Computed values

Formula	Space group	System	Theory	Remark	CBM effective mass [m0]
trigonal AlSi4As	P3m1	-	HSE06 with spin-orbit coupling where it matters, over all directions	-	0.33
olivine-type NaSmGeO4	-	-	HSE06 with spin-orbit coupling where it matters	without spin-orbit coupling	0.45
monoclinic NaSbSe2	C2/c	carriers: both	HSE06 with spin-orbit coupling where it matters, over all directions	-	0.30
monoclinic Mg4HfN4	P2/m	-	r²SCAN, without spin-orbit coupling, over all directions	-	0.51
HgZn3Te4	I-42m	carriers: both	HSE06 with spin-orbit coupling where it matters	-	0.10
orthorhombic ZrTeSe2	Pmn2_1	carriers: both	HSE06 with spin-orbit coupling where it matters	-	0.28
tetragonal NaCd2InS4	I-42m	-	r²SCAN, without spin-orbit coupling, over all directions	-	0.22
monoclinic lithium triniobate	P2_1/c	-	r²SCAN, without spin-orbit coupling, over all directions	-	4.48